r²SCAN+rVV10 predicts that monoclinic Sn2ClF3 (space group P2_1/m, no. 11) has an electron m* (∥ b) of 0.35 m_0, an electron m* at 9° relative to the a axis of 0.69 m_0 and an effective mass of electrons at an angle of 9° to the normal of the ab plane of 2.5 m_0.